DFT results

compound & space group & system & functional & remark & isotropic ¹⁷⁷Hf hyperfine coupling a [MHz] & axial ¹⁷⁷Hf hyperfine coupling b (A∥ = a + 2b) [MHz] \\
\hline
θ-Al2O3 & C2/m & Hf on Al's site next to a vacancy of Al, charge 0, spin 1, on the Al site with 4 O at a mean 1.77 Å and the Al site with 4 O at a mean 1.77 Å, about Cs symmetry, nucleus: Hf with 6 O at 1.83 to 2.28 Å, part of the defect, 3.36 Å from the atom with the most spin & DD-PBE0 on HSE06 geometries & the ground state is unsure; the isotropic part lacks core polarization & 0.01 & 0.04 \\
monoclinic HfO2 & - & tellurium-on-oxygen substitution (TeO), charge -1, spin 1/2, on the O site with 3 Hf at a mean 2.08 Å, about C1 symmetry, nucleus: Hf with 7 O at 2.05 to 2.24 Å, 3.45 Å from the atom with the most spin & r2SCAN on HSE06 geometries & hardly checked against measurements for such a metal; the orbital term is left out, and may be large; the isotropic part lacks core polarization & 6.24 & -0.29 \\
HfZrO4 & Pc & Y on Zr's site next to interstitial H, polar orthorhombic phase, Hf and Zr in alternate (001) planes, charge +1, spin 1/2, about C1 symmetry, nucleus: Hf with 7 O at 2.05 to 2.22 Å, 2.15 Å from the atom with the most spin & PBEsol on HSE06 geometries & a lower, rearranged state exists; the isotropic part lacks core polarization & -16.5 & 0.41 \\
hafnon (HfO4Si) & - & complex of a lanthanum-on-hafnium substitution and a fluorine-on-oxygen substitution (LaHf–FO), charge -1, spin 1/2, about Cs symmetry, nucleus: Hf with 7 O at 2.07 to 2.22 Å and 1 F at 2.37 Å, 3.31 Å from the atom with the most spin & r2SCAN on HSE06 geometries & this charge is never the stable one; the isotropic part lacks core polarization & 11.4 & 1.08 \\
w-AlN & - & hafnium-on-aluminum substitution (HfAl), charge -1, spin 1, about Cs symmetry, nucleus: Hf with 5 N at 2.06 to 2.80 Å, part of the defect and with the most spin & PBEsol on HSE06 geometries & hardly checked against measurements for such a metal; the ground state is unsure; the orbital term is left out, and may be large; the isotropic part lacks core polarization & 84.7 & 11.6 \\